Calculations on Au$_{9}$Ag$_{2}$Sn (space group #123) with r²SCAN yield a lattice parameter a of 4.155 Å and a c of 12.49 Å.

With HSE, we obtain for a neutral Cu-on-Au antisite in GdAuCu$_{4}$ (space group #216) (24-atom cell, chemical potentials of the pure elements) (remark: doubtful: it includes the strain energy of another functional's geometry) a defect formation energy of 0.95 eV.

With optB88-vdW, we obtain for Sr$_{2}$Ca$_{6}$Ir(111) surface (space group #225) (19.5 Å thick) a WF of 1.54 eV.

Calculations on substitutional Te on the Se site (site 1 of 3) in Bi$_{3}$AsSe$_{3}$ (space group #11) (1 of 12 replaced) with HSE (remark: doubtful: it includes the strain energy of another functional's geometry) yield an energy of substitution of 0.26 eV.

Calculations on BaZn$_{2}$Bi$_{2}$ (space group #139) with r²SCAN yield a N(E) within ~0.4 eV of E$_{F}$ of 0.227 states/eV per atom.

With r2SCAN+SOC, we obtain for LaRuSn$_{3}$(100) surface (space group #107) (9.5 Å thick) (remark: doubtful) a N(E) within ~0.2 eV of E$_{F}$ of 0.587 states/eV per atom.

With PET-OMAD-S (machine-learned potential), we obtain for LaRhAgGa$_{2}$ (space group #129) a lowest optical-branch frequency at the BZ center (negative for an imaginary mode) of 36.14 cm-1.

Calculations on substitutional Pb on the Nb site (site 1 of 3) in Zr$_{3}$Nb$_{3}$C$_{2}$N$_{4}$ (space group #99) (1 of 12 replaced) with r2SCAN+rVV10 yield a N(E) within ~0.4 eV of E$_{F}$ of 0.327 states/eV per atom.

With HSE, we obtain for Li$_{2}$O(010) surface (space group #62) (7.7 Å thick) a surface energy per unit area of 0.85 J/m².

Calculations on SrCoSeO$_{6}$(11$\bar{2}$0) surface (space group #149) (4.9 Å thick) with r2SCAN+rVV10 yield a largest on-site spin moment of 1.935 Bohr magnetons.

Calculations on a neutral vacancy on the Ti sublattice (site 4 of 4) in Ti$_{6}$InBi (space group #38) (32-atom cell, chemical potentials of the pure elements) with HSE (remark: doubtful: it includes the strain energy of another functional's geometry) yield a defect formation energy of 1.28 eV.

With HSE, we obtain for La$_{2}$AuGe(110) surface (space group #225) (10.5 Å thick) a calculated band gap of 0.00 eV.

With PET-MAD-S 1.6 (machine-learned potential), we obtain for a neutral vacancy on the Pd sublattice in Zr$_{2}$PdSi$_{2}$ (space group #71) (35-atom cell, chemical potentials of the pure elements) a defect formation energy of 2.47 eV.

With HSE, we obtain for a neutral vacancy on the In sublattice in MnCo$_{4}$In (space group #216) (24-atom supercell) (remark: doubtful) a net spin magnetization integrated over the cell of 45.07 Bohr magnetons.

Calculations on the (110) surface of Mg4AgGa5 (space group P4/mmm) (8.5 Å film) with r²SCAN yield a N(E) within ~0.2 eV of E$_{F}$ of 0.367 states/eV per atom.

Calculations on Sn substituting for Sb (site 1 of 2) in In2AsSb (space group P1) (1 in 8) with r2SCAN+SOC (remark: doubtful: it includes the strain energy of another functional's geometry) yield an energy of substitution of 1.03 eV.